Calculated properties

With DFT-r2SCAN, we obtain for the (120) surface of CaCoSi2 [Pbcm] (no spin) a surface energy σ of 1.3 J/m^2. Calculations on the (20-1) surface of HgAl16Sn7O32 [Pm] with DFT-r2SCAN (remark: may be polar) yield a surface energy σ of 1.2 J/m^2. With r2SCAN+rVV10, we obtain for the monoclinic I$_{2}$NbTe$_{2}$(22$\bar{1}$) surface [C2/m] (remark: perhaps lowered by a distortion) a surface energy σ of 0.2 J/m^2. Calculations on the cubic Co$_{2}$FeSi(331) surface [Fm$\bar{3}$m] with DFT-r2SCAN yield a surface energy σ of 2.6 J/m^2. Calculations on the orthorhombic O$_{7}$Pt$_{2}$Sc$_{2}$(310) surface [Imma] with DFT-r2SCAN (remark: perhaps lowered by a distortion) yield a surface energy σ of 1.7 J/m^2. Calculations on the rhombohedral Bi$_{3}$O$_{14}$Ta$_{3}$Zn$_{2}$(01$\bar{1}$2) surface [R$\bar{3}$m] with DFT-r2SCAN yield a surface energy σ of 0.9 J/m^2. With r2SCAN+rVV10, we obtain for the rhombohedral CS$_{14}$(11$\bar{2}$0) surface [R$\bar{3}$m] a surface energy σ of 0.1 J/m^2. With DFT-r2SCAN, we obtain for the monoclinic Cd$_{2}$F$_{4}$Pb$_{3}$S$_{3}$(001) surface [C2] a surface energy σ of 0.4 J/m^2. With r2SCAN+rVV10, we obtain for the orthorhombic AlBa$_{2}$BiS$_{5}$(210) surface [Pnma] a surface energy σ of 0.5 J/m^2. Calculations on the orthorhombic PbPt$_{3}$Sb$_{2}$(100) surface [Cmcm] with DFT-r2SCAN yield a surface energy σ of 0.7 J/m^2. With DFT-r2SCAN, we obtain for the orthorhombic RhRu$_{3}$(001) surface [Amm2] a surface energy σ of 3.1 J/m^2. With DFT-r2SCAN, we obtain for the monoclinic Ca$_{9}$O$_{18}$Si$_{4}$(201) surface [P2$_{1}$] a surface energy σ of 1.2 J/m^2. Calculations on the (110) surface of Cs2SnSe3 [C2/m] with r2SCAN+rVV10 (remark: perhaps lowered by a distortion) yield a surface energy σ of 0.2 J/m^2. Calculations on the orthorhombic BCo$_{3}$(021) surface [Pnma] with DFT-r2SCAN yield a surface energy σ of 2.7 J/m^2. Calculations on the tetragonal Ga$_{2}$GeNiSr(103) surface [I4mm] (treated as non-magnetic) with DFT-r2SCAN yield a surface energy σ of 1.0 J/m^2. With DFT-r2SCAN, we obtain for the hexagonal N$_{4}$Nb$_{3}$Ta(20$\bar{2}$3) surface [P$\bar{6}$m2] a surface energy σ of 3.0 J/m^2. With DFT-r2SCAN, we obtain for the (10-12) surface of 4H-BaGeO3 [P63/mmc] a surface energy σ of 0.7 J/m^2. Calculations on the rhombohedral BiS$_{2}$Tl(0001) surface [R$\bar{3}$m] with DFT-r2SCAN yield a surface energy σ of 0.2 J/m^2. With DFT-r2SCAN, we obtain for the monoclinic Ga$_{9}$Rh$_{3}$Sc$_{2}$(11$\bar{2}$) surface [C2/c] a surface energy σ of 1.5 J/m^2. With r2SCAN+rVV10, we obtain for the (001) surface of MoTe2 [P21/m] a surface energy σ of 0.2 J/m^2. Calculations on the (321) surface of Ca3Pd12Ag [Im-3m] with DFT-r2SCAN yield a surface energy σ of 1.3 J/m^2. Calculations on the orthorhombic O$_{4}$Tl$_{3}$V(011) surface [Imm2] with DFT-r2SCAN yield a surface energy σ of 0.2 J/m^2. Calculations on the trigonal HfN$_{6}$Sc$_{6}$Zr$_{2}$(2$\bar{1}$$\bar{1}$1) surface [P$\bar{3}$1m] with r2SCAN+rVV10 yield a surface energy σ of 1.9 J/m^2. Calculations on the orthorhombic H$_{2}$STh(101) surface [Pmmn] with DFT-r2SCAN yield a surface energy σ of 0.9 J/m^2.